Compound; Space group; Method; Result
ordered Sn₀.₅Ge₀.₅P₂N₄; Pc, No. 7; r2SCAN+rVV10; "crystal density 4.10 g/cm³; decomposition energy (negative if stable) 1 meV atom⁻¹; E_coh 4.77 eV atom⁻¹"
Ta₂Co₃Be; P6₃/mmc, No. 194; r2SCAN meta-GGA; "crystal density 12.57 g/cm³; decomposition energy (negative if stable) 77 meV atom⁻¹; E_coh 5.82 eV atom⁻¹; electronic density of states at the Fermi level N(EF) 0.94 per eV per atom"
Ni₃Mn₃V₄O₁₆; C222₁, No. 20; r2SCAN+U; "crystal density 4.53 g/cm³; decomposition energy (negative if stable) 14 meV atom⁻¹"
Fe₂Co; I4/mmm, No. 139; r2SCAN meta-GGA; "crystal density 8.20 g/cm³; decomposition energy (negative if stable) -1 meV atom⁻¹; E_coh 4.85 eV atom⁻¹; electronic density of states at the Fermi level N(EF) 0.31 per eV per atom"